Calculated properties

rearranged F-bearing amorphous Al$_{2}$O$_{3}$ surface in which 3.6 O atoms per nm² have each been replaced by 2 F, reaction O(surface) + 2 HF(g) → 2 F(surface) + H2O(g), lateral cell area of 1.11 nm² by RPBE//r2SCAN+rVV10 (remark: not checked against measurements; a rebuilt layer, which a real surface needn't reach; one patch of a glass that a learned potential made) -> average reaction energy from zero to this coverage -0.93 eV, mean reaction energy between 2.7 nm⁻² and this coverage -0.16 eV
Mo(100) surface carrying 10.1 adsorbed bromine atoms per nm², with no termination before adsorption, reaction 1/2 Br2(g) → Br(surface), lateral cell area of 0.79 nm² by rev-vdW-DF2//r2SCAN+rVV10 (remark: r2SCAN+rVV10 missed its lab check; r2SCAN+rVV10's magnetism here may be an artefact) -> average reaction energy from zero to this coverage -2.42 eV, mean reaction energy between 7.6 nm⁻² and this coverage -1.38 eV
Cl/In$_{0.5}$Ga$_{0.5}$As(110) with 1.4 Cl atoms nm⁻² adsorbed on the originally clean surface, reaction Cl(g) → Cl(surface), lateral cell area of 1.46 nm² by RPBE//r2SCAN+rVV10 (remark: r2SCAN+rVV10 missed its lab check on metals; a rebuilt layer, which a real surface needn't reach; the alloy is an ordered stand-in) -> average reaction energy from zero to this coverage -2.79 eV
initially bare GaAs(110) surface at HCl coverage of 4.4 nm⁻², reaction HCl(g) → HCl(surface, split or whole), lateral cell area of 1.35 nm² by r2SCAN+rVV10 (remark: this method missed its lab check on metals) -> average reaction energy from zero to this coverage -1.50 eV, mean reaction energy between 2.2 nm⁻² and this coverage -1.58 eV
(11$\bar{2}$0) face of 4H-SiC, initially bare, after uptake of 14.9 S per square nanometre, reaction H2S(g) → S(surface) + H2(g), lateral cell area of 1.07 nm² by RPBE//r2SCAN+rVV10 (remark: r2SCAN+rVV10 missed its lab check on metals; a rebuilt layer, which a real surface needn't reach) -> average reaction energy from zero to this coverage -0.22 eV
W(110) surface carrying 1.2 adsorbed sulfur atoms per nm², with no termination before adsorption, reaction 1/2 S2(g) → S(surface), lateral cell area of 0.85 nm² by RPBE//r2SCAN+rVV10 (remark: r2SCAN+rVV10 missed its lab check) -> average reaction energy from zero to this coverage -3.34 eV
initially bare α-quartz SiO2(0001), closed by siloxane bridges, after replacing 4.9 O per nm² by S, reaction O(surface) + 1/2 S2(g) → S(surface) + 1/2 O2(g), 1.44 nm² cell by RPBE//r2SCAN+rVV10 (remark: not checked against measurements) -> average reaction energy from zero to this coverage 2.60 eV
ZrN(100), starting from the clean surface, with 4.8 N per nm² each exchanged for 3 Cl, reaction N(surface) + 3 HCl(g) → 3 Cl(surface) + NH3(g), lateral cell area of 0.84 nm² by rev-vdW-DF2//r2SCAN+rVV10 (remark: not checked against measurements; a rebuilt layer, which a real surface needn't reach) -> average reaction energy from zero to this coverage -3.11 eV, mean reaction energy between 2.4 nm⁻² and this coverage -2.38 eV
Rh(100) surface carrying 0.9 adsorbed iodine atoms per nm², with no termination before adsorption, reaction HI(g) → I(surface) + 1/2 H2(g), lateral cell area of 1.15 nm² by r2SCAN+rVV10 (remark: this method missed its lab check; its electronic state is in doubt) -> average reaction energy from zero to this coverage -3.02 eV
Ru(10$\bar{1}$0) surface carrying 2.2 adsorbed iodine atoms per nm², with no termination before adsorption, reaction HI(g) → I(surface) + 1/2 H2(g), lateral cell area of 0.92 nm² by rev-vdW-DF2//r2SCAN+rVV10 (remark: r2SCAN+rVV10 missed its lab check; r2SCAN+rVV10's magnetism here may be an artefact) -> average reaction energy from zero to this coverage -2.43 eV
Ta(110) surface carrying 13.0 adsorbed oxygen atoms per nm², with no termination before adsorption, reaction H2O(g) → O(surface) + H2(g), lateral cell area of 0.92 nm² by RPBE//r2SCAN+rVV10 (remark: r2SCAN+rVV10 missed its lab check) -> average reaction energy from zero to this coverage -1.81 eV
Cl/InP(110) with 2.7 Cl atoms nm⁻² adsorbed on the originally clean surface, reaction Cl(g) → Cl(surface), lateral cell area of 1.47 nm² by RPBE//r2SCAN+rVV10 (remark: r2SCAN+rVV10 missed its lab check on metals; a rebuilt layer, which a real surface needn't reach) -> average reaction energy from zero to this coverage -2.90 eV